First-principles data

RbZrFeAs2 in I-4m2, spins alternating (101) planes by LDA (remark: doubtful: it includes the strain energy of another functional's geometry) → ΔE relative to the FM-initialized calculation 7.97 meV per Fe atom
KSrN in P4_2/mmc by PBE → formation energy per atom 0.33 eV/atom
ordered GaTe0.5Se0.5, sheet, uniaxial strain of +4.5% parallel to the shortest primitive vector, no Poisson relaxation by HSE06 → calculated smallest direct gap 1.788 eV
VFe5Co4 in P4/mmm by revPBE (remark: doubtful) → density of states within about 0.2 eV of the Fermi energy 0.799 states/eV per atom, spin polarization around the Fermi energy -41.35 %, maximum site-projected spin moment 2.738 μB
ZrSiC2 in P6_3mc by r2SCAN (remark: doubtful: it includes the strain energy of another functional's geometry) → formation energy per atom -0.11 eV/atom
ordered Ge0.125Si0.875 in Pm, under uniaxial strain of +2.4% in the [001] direction, other dimensions fixed by r2SCAN → lowest zone-center optical phonon frequency (negative if imaginary) 92.12 cm⁻¹
h-magnesium oxide, biaxially strained by -2.4% in the (11-20) plane, cell otherwise fixed by GW (G₀W₀@PBE) → calculated band gap 5.82 eV; vs measured: unstrained MgO (phase not stated): band gap = 7.8 eV (bulk value, approximate)
hcp cobalt in P6_3/mmc, +1.6% (0001) biaxial strain by WC (remark: doubtful) → mean Fermi velocity ⟨vF⟩ 3.506 10⁵ m/s
MoCrBi4 in C2, under uniaxial strain of +3% in the [001] direction, other dimensions fixed by PBEsol → average nearest-neighbor distance 2.816 Å, distance from molybdenum to the closest atom in its first coordination shell 2.789 Å, longest Mo–X distance (X = first-shell neighbor) 2.853 Å
GdZnPO in R-3m by MACE-MPA-0 (machine-learned potential) → V/N 17.1 Å^3/atom
AlB7N8 in Pmm2 by HSE03 → calculated band gap 3.88 eV
Cd3ZnN in Pm-3m by PBE → formation energy per atom 0.52 eV/atom
rubidium aluminate (RbAlO2) in Fd-3m, +3% (110) biaxial strain by PBE → electron effective mass m* 0.39 m_0
Hf2N2O in C2/c by MS2 (remark: doubtful: it includes the strain energy of another functional's geometry) → configurational energy (P2/c ordering taken as zero) -29.21 meV atom⁻¹
GeSi2O6 in C222 by LDA → unit-cell parameter a 5.082 Å, b-axis length 8.944 Å, c-axis length 5.618 Å, crystallographic density Dx 2.923 g/cm3, average nearest-neighbor distance 1.612 Å
ordered AlP0.6As0.4 in Imm2 by PBEsol → crystallographic density Dx 2.934 g/cm3, average nearest-neighbor distance 2.384 Å, unit-cell parameter a 3.927 Å, b-axis length 19.63 Å, c-axis length 5.544 Å, average distance from the Al site to its 4 nearest neighbors 2.404 Å